Computed values

[RPBE on rescaled r2SCAN geometries] ZrB2 (space group P6/mmm), O trapped at a vacancy of Zr, O next to 2 B (remark: not checked against measurements): vacancy trapping energy of interstitial oxygen neglecting zero-point energy (positive when trapping is favorable) = 1.80 eV, trapping energy of interstitial oxygen at the vacancy (positive if trapping is favourable, including r2SCAN zero-point energy) = 1.83 eV
[RPBE on rescaled r2SCAN geometries] niobium carbide (space group Fm-3m, cubic), V_Nb–O complex, O next to 5 Nb, host C displaced off the lattice sites (remark: not checked against measurements): vacancy trapping energy of interstitial oxygen neglecting zero-point energy (positive when trapping is favorable) = 3.77 eV, trapping energy of interstitial oxygen at the vacancy (positive if trapping is favourable, including r2SCAN zero-point energy) = 3.76 eV